We ran PBEsol on Be2Si2As3P (C2, no. 5) and found that its mean electron effective mass is 0.35 m_e.
We ran GFN1-xTB (tight binding) on B3N2P (I-4m2, no. 119) and found that its mean electron effective mass is 1.35 m_e.
We ran r²SCAN on GaAl2BAs4 (P3m1, no. 156) and found that its mean electron effective mass is 0.11 m_e.
When Pb2LaNbO6 (I4/m, no. 87) is calculated with HSE06, the mean electron effective mass is 0.34 m_e.